DFT results

AgMgCl4 [P21/c]
functional: r2SCAN+rVV10
per-atom electron population of the occupied Ag(4d) states: 9.5
DOS-weighted average of E − E_VBM over occupied Ag 4d states: -3.21 eV
per-atom electron population of the occupied Cl(3p) states: 5.6
DOS-weighted average of E − E_VBM over occupied Cl 3p states: -2.51 eV

InAl₂N₃ [Cmc2₁]
functional: r2SCAN
per-atom electron population of the occupied In(5s) states: 0.7
DOS-weighted average of E − E_VBM over occupied In 5s states: -5.13 eV
per-atom electron population of the occupied In(5p) states: 0.9
DOS-weighted average of E − E_VBM over occupied In 5p states: -2.45 eV
per-atom electron population of the occupied Al(3p) states: 0.8
DOS-weighted average of E − E_VBM over occupied Al 3p states: -2.96 eV

CaRuIrGa2 [P4/nmm]
functional: r2SCAN
per-atom electron population of the occupied Ga(4p) states: 2.2
EF-referenced center of mass of the occupied Ga 4p partial DOS: -3.19 eV

LiHo₃Ge₂O₈F₂ [C2/c]
functional: r2SCAN
per-atom electron population of the occupied O(2p) states: 5.0
DOS-weighted average of E − E_VBM over occupied O 2p states: -1.80 eV
per-atom electron population of the occupied F(2p) states: 5.6
DOS-weighted average of E − E_VBM over occupied F 2p states: -3.21 eV

Pd₉GaSn₂ [P4/mmm]
functional: r2SCAN
per-atom electron population of the occupied Sn(5s) states: 1.4
EF-referenced center of mass of the occupied Sn 5s partial DOS: -7.51 eV
per-atom electron population of the occupied Sn(5p) states: 2.4
EF-referenced center of mass of the occupied Sn 5p partial DOS: -4.17 eV

Yb₂Cu₂In [P4/mbm]
functional: r2SCAN
per-atom electron population of the occupied In(5s) states: 1.0
EF-referenced center of mass of the occupied In 5s partial DOS: -5.69 eV
per-atom electron population of the occupied In(5p) states: 2.2
EF-referenced center of mass of the occupied In 5p partial DOS: -2.11 eV

Ba₃MgZn₃ [Cmcm]
functional: r2SCAN
per-atom electron population of the occupied Ba(5p) states: 6.0
EF-referenced center of mass of the occupied Ba 5p partial DOS: -14.30 eV
per-atom electron population of the occupied Zn(3d) states: 10
EF-referenced center of mass of the occupied Zn 3d partial DOS: -7.26 eV

Y3CoAl3Sn2 [P-62m]
functional: r2SCAN
per-atom electron population of the occupied Sn(5s) states: 1.2
EF-referenced center of mass of the occupied Sn 5s partial DOS: -8.09 eV
per-atom electron population of the occupied Sn(5p) states: 3.0
EF-referenced center of mass of the occupied Sn 5p partial DOS: -2.78 eV

MgMn₃F₈ [Pm3̄m]
functional: r2SCAN+U
per-atom electron population of the occupied Mn(3d) states: 5.1
DOS-weighted average of E − E_VBM over occupied Mn 3d states: -1.42 eV
per-atom electron population of the occupied F(2p) states: 5.8
DOS-weighted average of E − E_VBM over occupied F 2p states: -4.02 eV

KCu4MgV3O13 [P21/m]
functional: r2SCAN+U
per-atom electron population of the occupied O(2p) states: 5.0
DOS-weighted average of E − E_VBM over occupied O 2p states: -2.71 eV

Y₃Co₂ [Cmmm]
functional: r2SCAN
per-atom electron population of the occupied Y(4d) states: 2.1
EF-referenced center of mass of the occupied Y 4d partial DOS: -1.57 eV
per-atom electron population of the occupied Co(3d) states: 7.9
EF-referenced center of mass of the occupied Co 3d partial DOS: -2.22 eV

Hf₂V₂O₈(SO₄) [Cc]
functional: r2SCAN
per-atom electron population of the occupied Hf(5d) states: 1.6
DOS-weighted average of E − E_VBM over occupied Hf 5d states: -3.16 eV
per-atom electron population of the occupied V(3d) states: 2.9
DOS-weighted average of E − E_VBM over occupied V 3d states: -3.09 eV
per-atom electron population of the occupied S(3p) states: 1.2
DOS-weighted average of E − E_VBM over occupied S 3p states: -6.66 eV

LiNi4Cd [F-43m]
functional: r2SCAN
per-atom electron population of the occupied Ni(3d) states: 8.9
EF-referenced center of mass of the occupied Ni 3d partial DOS: -1.79 eV
per-atom electron population of the occupied Cd(4d) states: 10
EF-referenced center of mass of the occupied Cd 4d partial DOS: -8.89 eV

BaCaRhIn₂ [P4/mmm]
functional: r2SCAN
per-atom electron population of the occupied Ba(5p) states: 5.9
EF-referenced center of mass of the occupied Ba 5p partial DOS: -14.36 eV
per-atom electron population of the occupied Rh(4d) states: 8.6
EF-referenced center of mass of the occupied Rh 4d partial DOS: -2.45 eV
per-atom electron population of the occupied In(5s) states: 1.4
EF-referenced center of mass of the occupied In 5s partial DOS: -5.50 eV

Ba4ZnBi8 [Pmm2]
functional: r2SCAN+rVV10
per-atom electron population of the occupied Ba(5p) states: 6.0
EF-referenced center of mass of the occupied Ba 5p partial DOS: -13.99 eV
per-atom electron population of the occupied Zn(3d) states: 10
EF-referenced center of mass of the occupied Zn 3d partial DOS: -7.82 eV
per-atom electron population of the occupied Bi(6s) states: 1.9
EF-referenced center of mass of the occupied Bi 6s partial DOS: -10.76 eV

Y2IrGeSi [C2/m]
functional: r2SCAN
per-atom electron population of the occupied Y(4d) states: 2.1
EF-referenced center of mass of the occupied Y 4d partial DOS: -2.48 eV
per-atom electron population of the occupied Ir(5d) states: 8.1
EF-referenced center of mass of the occupied Ir 5d partial DOS: -3.35 eV
per-atom electron population of the occupied Ge(4s) states: 1.3
EF-referenced center of mass of the occupied Ge 4s partial DOS: -8.88 eV

K(H₂SO₄)(HSO₄) [P2₁/c]
functional: r2SCAN
per-atom electron population of the occupied O(2p) states: 4.9
DOS-weighted average of E − E_VBM over occupied O 2p states: -2.96 eV

HoNi₂Ge₂ [I4/mmm]
functional: r2SCAN
per-atom electron population of the occupied Ge(4p) states: 3.1
EF-referenced center of mass of the occupied Ge 4p partial DOS: -3.68 eV

Pt₈Ga₂Si [C2/m]
functional: r2SCAN
per-atom electron population of the occupied Pt(5d) states: 9.0
EF-referenced center of mass of the occupied Pt 5d partial DOS: -3.38 eV
per-atom electron population of the occupied Ga(4s) states: 1.2
EF-referenced center of mass of the occupied Ga 4s partial DOS: -7.66 eV
per-atom electron population of the occupied Ga(4p) states: 2.3
EF-referenced center of mass of the occupied Ga 4p partial DOS: -4.62 eV

NiPd₃ [P6₃/mmc]
functional: r2SCAN
per-atom electron population of the occupied Ni(3d) states: 8.6
EF-referenced center of mass of the occupied Ni 3d partial DOS: -2.47 eV
per-atom electron population of the occupied Pd(4d) states: 9.3
EF-referenced center of mass of the occupied Pd 4d partial DOS: -2.78 eV

Ni₃InSnSe₂ [R3̄m]
functional: r2SCAN
per-atom electron population of the occupied Ni(3d) states: 8.9
EF-referenced center of mass of the occupied Ni 3d partial DOS: -2.12 eV
per-atom electron population of the occupied In(5s) states: 1.4
EF-referenced center of mass of the occupied In 5s partial DOS: -5.73 eV
per-atom electron population of the occupied In(5p) states: 1.9
per-atom electron population of the occupied Sn(5s) states: 1.7

MnGa₂WO₈ [Cmmm]
functional: r2SCAN+U
per-atom electron population of the occupied Mn(3d) states: 4.8
DOS-weighted average of E − E_VBM over occupied Mn 3d states: -4.22 eV
per-atom electron population of the occupied Ga(4s) states: 0.5
DOS-weighted average of E − E_VBM over occupied Ga 4s states: -6.18 eV
per-atom electron population of the occupied Ga(4p) states: 0.7
DOS-weighted average of E − E_VBM over occupied Ga 4p states: -4.23 eV

SrZnOTe [P2₁2₁2₁]
functional: r2SCAN
per-atom electron population of the occupied Zn(3d) states: 9.9
DOS-weighted average of E − E_VBM over occupied Zn 3d states: -6.08 eV
per-atom electron population of the occupied O(2p) states: 5.4
DOS-weighted average of E − E_VBM over occupied O 2p states: -2.81 eV
per-atom electron population of the occupied Te(5s) states: 1.9
DOS-weighted average of E − E_VBM over occupied Te 5s states: -10.17 eV

Ca₂Pd₄CuGa₃ [P4̄m2]
functional: r2SCAN
per-atom electron population of the occupied Ga(4p) states: 2.4
EF-referenced center of mass of the occupied Ga 4p partial DOS: -2.93 eV

La₅IrIn [P4/mmm]
functional: r2SCAN
per-atom electron population of the occupied In(5s) states: 1.2
EF-referenced center of mass of the occupied In 5s partial DOS: -5.26 eV
per-atom electron population of the occupied In(5p) states: 2.2
EF-referenced center of mass of the occupied In 5p partial DOS: -1.25 eV

TmLuCu₂O₂Se₂ [P4mm]
functional: r2SCAN
per-atom electron population of the occupied Tm(5d) states: 1.3
DOS-weighted average of E − E_VBM over occupied Tm 5d states: -4.67 eV
per-atom electron population of the occupied Lu(5d) states: 1.3
DOS-weighted average of E − E_VBM over occupied Lu 5d states: -4.62 eV
per-atom electron population of the occupied Lu(4f) states: 14
DOS-weighted average of E − E_VBM over occupied Lu 4f states: -4.47 eV

InSnTe₂ [R3̄m]
functional: r2SCAN+rVV10
per-atom electron population of the occupied In(5s) states: 1.5
EF-referenced center of mass of the occupied In 5s partial DOS: -4.60 eV
per-atom electron population of the occupied In(5p) states: 1.6
per-atom electron population of the occupied Sn(5s) states: 1.8
EF-referenced center of mass of the occupied Sn 5s partial DOS: -6.35 eV
per-atom electron population of the occupied Sn(5p) states: 2.0

1T-RhTe2 [P-3m1]
functional: r2SCAN+rVV10
per-atom electron population of the occupied Rh(4d) states: 8.4
EF-referenced center of mass of the occupied Rh 4d partial DOS: -2.60 eV
per-atom electron population of the occupied Te(5s) states: 1.8
EF-referenced center of mass of the occupied Te 5s partial DOS: -11.49 eV
per-atom electron population of the occupied Te(5p) states: 4.0
EF-referenced center of mass of the occupied Te 5p partial DOS: -3.25 eV

Ba₂AgSb₂ [C2/m]
functional: r2SCAN+rVV10
per-atom electron population of the occupied Sb(5p) states: 4.5
EF-referenced center of mass of the occupied Sb 5p partial DOS: -2.23 eV

KPb₂P₅O₁₅ [Pc]
functional: r2SCAN
per-atom electron population of the occupied K(3p) states: 6.0
DOS-weighted average of E − E_VBM over occupied K 3p states: -10.98 eV
per-atom electron population of the occupied Pb(6s) states: 1.9
DOS-weighted average of E − E_VBM over occupied Pb 6s states: -4.73 eV
per-atom electron population of the occupied Pb(6p) states: 0.8
DOS-weighted average of E − E_VBM over occupied Pb 6p states: -3.75 eV

Y2Sc4Au3C3 [C2/c]
functional: r2SCAN
per-atom electron population of the occupied Y(4d) states: 2.0
per-atom electron population of the occupied Sc(3d) states: 1.8
per-atom electron population of the occupied Au(5d) states: 9.7
EF-referenced center of mass of the occupied Au 5d partial DOS: -5.06 eV
per-atom electron population of the occupied C(2p) states: 3.5
EF-referenced center of mass of the occupied C 2p partial DOS: -2.22 eV

beta-YbPdSn
functional: r2SCAN
per-atom electron population of the occupied Sn(5s) states: 1.2
EF-referenced center of mass of the occupied Sn 5s partial DOS: -7.75 eV
per-atom electron population of the occupied Sn(5p) states: 2.8
EF-referenced center of mass of the occupied Sn 5p partial DOS: -2.67 eV